crystal  space group  theory  result
trigonal Mg₂Hf₄CN  P3̄m1  PBEsol  lowest optical phonon at the zone centre (negative if imaginary) 33.62 cm⁻¹; resistivity from phonons at 300 K (in the basal plane) 18.30 μΩ cm; resistivity from phonons at 300 K (along c) 60.72 μΩ cm; electron-phonon coupling constant λ 0.288; electrons' mean free path at 300 K 7.516 nm
monoclinic LaInSe₂  P2₁/m  r²SCAN  lowest optical phonon at the zone centre (negative if imaginary) 47.38 cm⁻¹; mean electronic relative permittivity 11.09; long-wavelength refractive index (mean over directions) 3.330